crystal	space group	case	theory	result
Ca2Co2BSi	Immm	-	r2SCAN	longest distance from B to its first shell of neighbours 1.813 Å
B3As2Sb	Imm2	+3% [010] uniaxial strain	PBEsol	longest distance from B to its first shell of neighbours 2.290 Å; mean transverse strain -0.454 %
CuAgB2S2Se2	C2	(010) in-plane biaxial strain of +1.6%	r2SCAN	longest distance from B to its first shell of neighbours 2.118 Å; strain normal to the (010) plane -2.107 %
beta-molybdenum monoboride	-	(010) in-plane biaxial strain of +0.5%	r2SCAN	longest distance from B to its first shell of neighbours 1.852 Å; strain normal to the (010) plane -0.387 %
AlBN2	Cm	(100) in-plane biaxial strain of -0.5%	r²SCAN+rVV10	longest distance from B to its first shell of neighbours 1.503 Å; strain normal to the (100) plane 0.392 %
iron diboride	Pnma	at a pressure of 20 GPa	r2SCAN	longest distance from B to its first shell of neighbours 2.165 Å; change in volume -5.329 %
cadmium metaborate	Cccm	+1.6% [100] uniaxial strain	r2SCAN	longest distance from B to its first shell of neighbours 1.508 Å; mean transverse strain -0.260 %